- tungsten disulfide (WS2), bromine atom occupying a sulfur lattice site in a sheet, 1 in 24: PET-OMAD-S (machine-learned potential) substitution energy 1.26 eV
- MoReS4, neutral S vacancy (next to 2 Mo and 1 Re) in a sheet, 36-atom cell: PW91 work function 4.68 eV
- NaLiH4N2 (Fdd2, no. 43): DFT (PBE) (remark: doubtful: it includes the strain energy of another functional's geometry) formation energy -0.42 eV per atom
- yttrium tantalum niobium oxide Y2TaNbO8 (C2, no. 5), lanthanum atom occupying an yttrium lattice site (site 2 of 2), 1 in 4: PET-OMat-S (machine-learned potential) substitution energy 0.29 eV